DFT results

Na2RhH2F8 [C2/m] by r²SCAN => paramagnetic Curie temperature θ_p 0.24 K
TlSbO3 [P6_322] by HSE06 => computed band gap E_g 3.23 eV
Pb2In3PaSe6 [C2/m] by r2SCAN+rVV10 => average atomic basin volume of lead from Bader analysis 26.0 Å³, average atomic basin volume of indium from Bader analysis 28.8 Å³, average atomic basin volume of protactinium from Bader analysis 20.5 Å³, average atomic basin volume of selenium from Bader analysis 32.6 Å³
MnIr3Zn2 [Cmmm] by r²SCAN => average atomic basin volume of manganese from Bader analysis 9.0 Å³, average atomic basin volume of iridium from Bader analysis 17.7 Å³, average atomic basin volume of zinc from Bader analysis 9.6 Å³
La2Bi2O7 [Fd-3m] by r²SCAN => R(450 nm) 17 %, R(550 nm) 20 %, R(633 nm) 15 %, R(650 nm) 14 %
La2CuTiO6 [P2_1/c] by HSE06 => computed band gap E_g 2.96 eV
AgZnF6 [P-31c] by r²SCAN => largest spin magnetic moment in an atom-centered sphere 0.39 μ_B, energy difference E_non-AM − E_AM between the most stable non-altermagnetic and altermagnetic orders -4.9 meV per magnetic atom
Ta2MnCoIr2Zn2 [P-4m2] by r²SCAN => magnetization M 0.21 μ_B/atom
Ti3Ta2Nb2 [C2/m] by r²SCAN => maximum ρλ over the transport axes 8.90 ×10⁻¹⁶ Ω m²
Sc2GaAl2 [Amm2] by r²SCAN => R(450 nm) 49 %, R(550 nm) 51 %, R(633 nm) 53 %, R(650 nm) 53 %
NaAcSe2 [R-3m] by HSE06 => computed smallest direct band-gap energy E_g,dir 3.55 eV, computed band gap in the presence of spin-orbit coupling 2.97 eV, computed minimum direct band gap with spin-orbit coupling 3.40 eV
W2MoNiB3 [Cmcm] by r²SCAN => computed band gap E_g 0.00 eV
YZr2Sn [Cmcm] by r²SCAN => interband ε_2 averaged over 800–2500 nm 36
V2Ni3Pt4 [C2/m] by r²SCAN => elastic stiffness C46 11.3 GPa
Cs2GdScSe4 [P-3m1] by r2SCAN+rVV10 => energy separation to the next valence band of the same spin 0.00 eV
Rb3Ce2MgS6 [C2/m] by r2SCAN+rVV10 => cerium site moment 0.56 μ_B